Heusler TiPd2Sn
functional: DFT (PBEsol)
remark: without LO-TO splitting
top optical phonon: 180 cm-1